First-principles data

compound & symmetry & theory & result \\
\hline
hexagonal close-packed Xe & - & r2SCAN+rVV10 & V/N 57.2 A^3/atom \\
InIrF6 & C2/m & r2SCAN+rVV10 & m$_h$ at 17° to [100] 5.8 m₀; hole effective mass at 17° from the c* axis 18 m₀; b-axis hole mass m$_h$,b 24 m₀ \\